Relaxed structures from a DFT study of CH3C(CH2)NH2 adsorbed on Pt(111)

They can include metastable forms and reference structures, such as a clean host or a free molecule. Learned potentials proposed many of the starting structures, and made any amorphous part.

A slab (C3H7NPt76), relaxed in rev-vdW-DF2 with the first 38 atoms held:
87
Lattice="12.1874 0 0 -6.0937 10.5546 0 0 0 25" pbc="T T F"
Pt 0 0 6
Pt 4.811 0.555 6
Pt 9.622 1.111 6
Pt 2.245 1.667 6
Pt 7.056 2.222 6
Pt -0.321 2.777 6
Pt 4.49 3.333 6
Pt 9.301 3.889 6
Pt 1.924 4.444 6
Pt 6.735 5 6
Pt -0.641 5.555 6
Pt 4.169 6.111 6
Pt -3.207 6.666 6
Pt 1.604 7.222 6
Pt 6.414 7.777 6
Pt -0.962 8.333 6
Pt 3.849 8.888 6
Pt -3.528 9.444 6
Pt 1.283 9.999 6
Pt 3.207 0.37 8.283
Pt 8.018 0.926 8.283
Pt 0.641 1.481 8.283
Pt 5.452 2.037 8.283
Pt 10.263 2.592 8.283
Pt 2.886 3.148 8.283
Pt 7.697 3.703 8.283
Pt 0.321 4.259 8.283
Pt 5.132 4.814 8.283
Pt -2.245 5.37 8.283
Pt 2.566 5.925 8.283
Pt 7.377 6.481 8.283
Pt 0 7.036 8.283
Pt 4.811 7.592 8.283
Pt -2.566 8.147 8.283
Pt 2.245 8.703 8.283
Pt -5.132 9.258 8.283
Pt -0.321 9.814 8.283
Pt 4.49 10.369 8.283
Pt 1.609 0.199 10.539
Pt 6.409 0.738 10.535
Pt 11.226 1.302 10.528
Pt 3.844 1.857 10.543
Pt 8.654 2.41 10.537
Pt 6.077 3.524 10.538
Pt 8.337 5.187 10.54
Pt 5.778 6.3 10.521
Pt -4.155 7.965 10.535
Pt 5.46 9.079 10.533
Pt -1.915 9.623 10.532
Pt 2.884 10.188 10.543
Pt 1.292 2.992 10.578
Pt -1.282 4.082 10.553
Pt 3.497 4.632 10.58
Pt 0.958 5.74 10.562
Pt -1.584 6.83 10.584
Pt 3.207 7.409 10.551
Pt 0.662 8.493 10.595
Pt 0.008 0.015 12.83
Pt 4.801 0.585 12.837
Pt 9.613 1.129 12.836
Pt 2.243 1.688 12.846
Pt 7.046 2.245 12.831
Pt -0.334 2.751 12.808
Pt 4.482 3.348 12.843
Pt 9.275 3.894 12.831
Pt 6.739 5.013 12.834
Pt 4.227 6.119 12.802
Pt -3.222 6.689 12.839
Pt 6.423 7.799 12.83
Pt -0.996 8.375 12.841
Pt 3.875 8.926 12.824
Pt -3.533 9.466 12.834
Pt 1.272 10.056 12.844
Pt -0.689 5.539 12.948
Pt 1.605 7.298 12.888
Pt 1.897 4.507 13.002
C -0.123 5.23 14.93
C 1.377 5.25 14.916
N 1.811 6.673 14.903
H 2.802 6.773 15.157
H -0.518 4.271 15.286
H -0.579 6.066 15.491
H 1.235 7.268 15.513
H 1.785 3.382 15.917
H 3.179 4.485 15.869
C 2.086 4.436 15.984
H 1.812 4.815 16.988

A slab (C3H7NPt76), relaxed in rev-vdW-DF2 with the first 38 atoms held:
87
Lattice="12.1874 0 0 -6.0937 10.5546 0 0 0 25" pbc="T T F"
Pt 0 0 6
Pt 4.811 0.555 6
Pt 9.622 1.111 6
Pt 2.245 1.667 6
Pt 7.056 2.222 6
Pt -0.321 2.777 6
Pt 4.49 3.333 6
Pt 9.301 3.889 6
Pt 1.924 4.444 6
Pt 6.735 5 6
Pt -0.641 5.555 6
Pt 4.169 6.111 6
Pt -3.207 6.666 6
Pt 1.604 7.222 6
Pt 6.414 7.777 6
Pt -0.962 8.333 6
Pt 3.849 8.888 6
Pt -3.528 9.444 6
Pt 1.283 9.999 6
Pt 3.207 0.37 8.283
Pt 8.018 0.926 8.283
Pt 0.641 1.481 8.283
Pt 5.452 2.037 8.283
Pt 10.263 2.592 8.283
Pt 2.886 3.148 8.283
Pt 7.697 3.703 8.283
Pt 0.321 4.259 8.283
Pt 5.132 4.814 8.283
Pt -2.245 5.37 8.283
Pt 2.566 5.925 8.283
Pt 7.377 6.481 8.283
Pt 0 7.036 8.283
Pt 4.811 7.592 8.283
Pt -2.566 8.147 8.283
Pt 2.245 8.703 8.283
Pt -5.132 9.258 8.283
Pt -0.321 9.814 8.283
Pt 4.49 10.369 8.283
Pt 1.609 0.181 10.537
Pt 6.416 0.736 10.539
Pt 11.229 1.292 10.543
Pt 8.665 2.409 10.531
Pt 1.286 2.96 10.541
Pt -1.278 4.071 10.542
Pt 8.341 5.179 10.536
Pt 0.969 5.736 10.538
Pt 5.771 6.295 10.538
Pt -1.599 6.849 10.541
Pt 3.206 7.402 10.537
Pt -4.168 7.957 10.543
Pt 0.643 8.515 10.544
Pt 5.451 9.07 10.542
Pt -1.924 9.629 10.539
Pt 2.886 10.183 10.545
Pt 3.859 1.865 10.578
Pt 6.073 3.513 10.58
Pt 3.542 4.612 10.58
Pt 0 0.002 12.835
Pt 4.822 0.539 12.833
Pt 9.635 1.114 12.84
Pt 2.232 1.655 12.82
Pt 7.088 2.21 12.806
Pt -0.319 2.784 12.839
Pt 9.312 3.893 12.842
Pt 1.909 4.459 12.83
Pt 6.761 5.018 12.81
Pt -0.64 5.563 12.838
Pt 4.171 6.138 12.83
Pt -3.195 6.672 12.839
Pt 1.608 7.229 12.84
Pt 6.422 7.786 12.838
Pt -0.957 8.332 12.839
Pt 3.853 8.897 12.84
Pt -3.522 9.446 12.838
Pt 1.29 9.998 12.846
Pt 4.483 3.344 13.023
C 4.261 3.174 15.144
H 4.024 2.119 15.328
H 3.437 3.844 15.413
H 6.427 1.776 15.457
H 5.115 5.699 15.557
C 5.536 3.601 15.654
N 6.518 2.727 15.827
H 7.468 3.047 16.007
H 6.81 5.321 15.982
C 5.764 5.005 16.107
H 5.504 5.066 17.179

A slab (C3H7NPt76), relaxed in rev-vdW-DF2 with the first 38 atoms held:
87
Lattice="12.1874 0 0 -6.0937 10.5546 0 0 0 25" pbc="T T F"
Pt 0 0 6
Pt 4.811 0.555 6
Pt 9.622 1.111 6
Pt 2.245 1.667 6
Pt 7.056 2.222 6
Pt -0.321 2.777 6
Pt 4.49 3.333 6
Pt 9.301 3.889 6
Pt 1.924 4.444 6
Pt 6.735 5 6
Pt -0.641 5.555 6
Pt 4.169 6.111 6
Pt -3.207 6.666 6
Pt 1.604 7.222 6
Pt 6.414 7.777 6
Pt -0.962 8.333 6
Pt 3.849 8.888 6
Pt -3.528 9.444 6
Pt 1.283 9.999 6
Pt 3.207 0.37 8.283
Pt 8.018 0.926 8.283
Pt 0.641 1.481 8.283
Pt 5.452 2.037 8.283
Pt 10.263 2.592 8.283
Pt 2.886 3.148 8.283
Pt 7.697 3.703 8.283
Pt 0.321 4.259 8.283
Pt 5.132 4.814 8.283
Pt -2.245 5.37 8.283
Pt 2.566 5.925 8.283
Pt 7.377 6.481 8.283
Pt 0 7.036 8.283
Pt 4.811 7.592 8.283
Pt -2.566 8.147 8.283
Pt 2.245 8.703 8.283
Pt -5.132 9.258 8.283
Pt -0.321 9.814 8.283
Pt 4.49 10.369 8.283
Pt 1.608 0.188 10.535
Pt 3.858 1.847 10.535
Pt 1.279 2.954 10.533
Pt 6.089 3.518 10.514
Pt -1.28 4.073 10.545
Pt 3.525 4.625 10.536
Pt 8.339 5.185 10.534
Pt 0.959 5.74 10.533
Pt 5.774 6.299 10.538
Pt -1.591 6.856 10.54
Pt 3.208 7.401 10.526
Pt -4.162 7.963 10.54
Pt 5.466 9.076 10.527
Pt -1.916 9.626 10.541
Pt 6.44 0.707 10.607
Pt 11.201 1.289 10.585
Pt 8.67 2.401 10.552
Pt 0.664 8.546 10.601
Pt 2.879 10.182 10.577
Pt 4.771 0.575 12.833
Pt 2.24 1.678 12.839
Pt 7.022 2.303 12.775
Pt -0.293 2.797 12.845
Pt 4.482 3.347 12.834
Pt 9.31 3.922 12.832
Pt 1.933 4.436 12.832
Pt 6.74 5.025 12.835
Pt -0.639 5.56 12.842
Pt 4.181 6.098 12.834
Pt -3.204 6.676 12.834
Pt 1.616 7.174 12.811
Pt 6.442 7.772 12.841
Pt -0.98 8.324 12.838
Pt 3.913 8.842 12.782
Pt -3.518 9.45 12.839
Pt -6.053 10.542 12.846
Pt 9.663 1.119 12.891
Pt 1.265 9.999 13.087
N 9.193 0.82 14.983
C 7.859 0.248 15.093
C 1.63 9.387 15.117
H 2.518 8.751 15.19
H 9.933 0.194 15.322
H 9.263 1.737 15.437
H 6.878 2.17 15.352
H 0.72 8.971 15.553
H 5.845 0.756 15.663
C 6.864 1.149 15.771
H 7.113 1.206 16.847

A slab (C3H7NPt76), relaxed in rev-vdW-DF2 with the first 38 atoms held:
87
Lattice="12.1874 0 0 -6.0937 10.5546 0 0 0 25" pbc="T T F"
Pt 0 0 6
Pt 4.811 0.555 6
Pt 9.622 1.111 6
Pt 2.245 1.667 6
Pt 7.056 2.222 6
Pt -0.321 2.777 6
Pt 4.49 3.333 6
Pt 9.301 3.889 6
Pt 1.924 4.444 6
Pt 6.735 5 6
Pt -0.641 5.555 6
Pt 4.169 6.111 6
Pt -3.207 6.666 6
Pt 1.604 7.222 6
Pt 6.414 7.777 6
Pt -0.962 8.333 6
Pt 3.849 8.888 6
Pt -3.528 9.444 6
Pt 1.283 9.999 6
Pt 3.207 0.37 8.283
Pt 8.018 0.926 8.283
Pt 0.641 1.481 8.283
Pt 5.452 2.037 8.283
Pt 10.263 2.592 8.283
Pt 2.886 3.148 8.283
Pt 7.697 3.703 8.283
Pt 0.321 4.259 8.283
Pt 5.132 4.814 8.283
Pt -2.245 5.37 8.283
Pt 2.566 5.925 8.283
Pt 7.377 6.481 8.283
Pt 0 7.036 8.283
Pt 4.811 7.592 8.283
Pt -2.566 8.147 8.283
Pt 2.245 8.703 8.283
Pt -5.132 9.258 8.283
Pt -0.321 9.814 8.283
Pt 4.49 10.369 8.283
Pt 1.608 0.182 10.541
Pt 11.231 1.294 10.542
Pt 8.662 2.401 10.536
Pt 1.29 2.958 10.538
Pt 6.092 3.517 10.537
Pt -1.278 4.071 10.541
Pt 3.527 4.624 10.537
Pt 8.341 5.179 10.543
Pt 0.964 5.737 10.544
Pt 5.772 6.292 10.542
Pt -1.603 6.851 10.539
Pt 3.207 7.405 10.545
Pt -4.164 7.958 10.537
Pt 0.643 8.512 10.539
Pt 5.456 9.069 10.543
Pt 2.893 10.186 10.531
Pt 6.394 0.735 10.579
Pt 3.863 1.834 10.58
Pt -1.913 9.642 10.578
Pt 0.003 0.006 12.839
Pt 9.633 1.115 12.842
Pt 2.231 1.681 12.83
Pt 7.083 2.24 12.81
Pt -0.319 2.785 12.838
Pt 4.492 3.36 12.83
Pt 9.314 3.894 12.839
Pt 1.929 4.451 12.84
Pt 6.744 5.008 12.838
Pt -0.636 5.553 12.839
Pt 4.175 6.119 12.839
Pt -3.201 6.668 12.838
Pt 1.612 7.22 12.847
Pt 6.415 7.779 12.835
Pt -0.95 8.315 12.833
Pt 3.862 8.89 12.84
Pt -3.54 9.432 12.821
Pt 1.316 9.986 12.806
Pt 4.806 0.565 13.024
C 4.601 0.4 15.146
H -1.709 9.896 15.334
H 3.764 1.054 15.415
H 0.698 9.598 15.46
H 5.41 2.943 15.551
C 5.868 0.853 15.655
N 0.772 10.551 15.829
H 7.81 0.333 16.008
H 7.109 2.595 15.986
C 6.069 2.261 16.106
H 5.802 2.319 17.177

A slab (C3H7NPt76), relaxed in rev-vdW-DF2 with the first 38 atoms held:
87
Lattice="12.1874 0 0 -6.0937 10.5546 0 0 0 25" pbc="T T F"
Pt 0 0 6
Pt 4.811 0.555 6
Pt 9.622 1.111 6
Pt 2.245 1.667 6
Pt 7.056 2.222 6
Pt -0.321 2.777 6
Pt 4.49 3.333 6
Pt 9.301 3.889 6
Pt 1.924 4.444 6
Pt 6.735 5 6
Pt -0.641 5.555 6
Pt 4.169 6.111 6
Pt -3.207 6.666 6
Pt 1.604 7.222 6
Pt 6.414 7.777 6
Pt -0.962 8.333 6
Pt 3.849 8.888 6
Pt -3.528 9.444 6
Pt 1.283 9.999 6
Pt 3.207 0.37 8.283
Pt 8.018 0.926 8.283
Pt 0.641 1.481 8.283
Pt 5.452 2.037 8.283
Pt 10.263 2.592 8.283
Pt 2.886 3.148 8.283
Pt 7.697 3.703 8.283
Pt 0.321 4.259 8.283
Pt 5.132 4.814 8.283
Pt -2.245 5.37 8.283
Pt 2.566 5.925 8.283
Pt 7.377 6.481 8.283
Pt 0 7.036 8.283
Pt 4.811 7.592 8.283
Pt -2.566 8.147 8.283
Pt 2.245 8.703 8.283
Pt -5.132 9.258 8.283
Pt -0.321 9.814 8.283
Pt 4.49 10.369 8.283
Pt 1.608 0.186 10.538
Pt 11.23 1.295 10.542
Pt 8.664 2.402 10.537
Pt 1.291 2.961 10.538
Pt 6.097 3.517 10.541
Pt -1.277 4.071 10.541
Pt 3.53 4.624 10.537
Pt 8.342 5.18 10.543
Pt 0.965 5.739 10.545
Pt 5.776 6.293 10.542
Pt -1.604 6.846 10.533
Pt 3.21 7.405 10.543
Pt -4.161 7.959 10.537
Pt 0.649 8.516 10.539
Pt 5.457 9.07 10.543
Pt 2.888 10.185 10.537
Pt 6.401 0.738 10.581
Pt 3.865 1.836 10.581
Pt -1.908 9.648 10.576
Pt 0.007 0.008 12.838
Pt 9.636 1.115 12.838
Pt 2.236 1.682 12.831
Pt 7.086 2.246 12.82
Pt -0.313 2.787 12.839
Pt 4.496 3.366 12.829
Pt 9.318 3.896 12.836
Pt 1.934 4.453 12.84
Pt 6.748 5.011 12.84
Pt -0.631 5.553 12.842
Pt 4.18 6.124 12.838
Pt -3.198 6.669 12.843
Pt 1.619 7.224 12.847
Pt 6.421 7.782 12.838
Pt -0.942 8.308 12.804
Pt 3.864 8.893 12.838
Pt -3.533 9.432 12.81
Pt 1.312 9.994 12.833
Pt 4.819 0.575 13.022
C 5.029 0.734 15.144
H 6.109 0.687 15.33
H 4.597 1.702 15.416
H -0.279 8.831 15.446
H 2.369 0.566 15.567
C -1.809 10.166 15.652
N -1.22 8.989 15.817
H -1.774 8.155 16.002
H -3.799 9.384 15.985
C -3.222 10.311 16.111
H 2.885 0.018 17.184
